First-principles data

Crystal; Space group; System; Theory; Temperature coefficient of the phonon-limited resistivity at 300 K (r2SCAN, with any spin-orbit correction) [% per K]
Ta3Ru2; P4/m, tetragonal; spin-orbit: if heavy; Ziman's formula (on r²SCAN's electron-phonon coupling, with PBEsol's spin-orbit correction); 0.350
Li2PtGe; F-43m, cubic; spin-orbit: if heavy; Ziman's formula (on r²SCAN's electron-phonon coupling, with PBEsol's spin-orbit correction); 0.362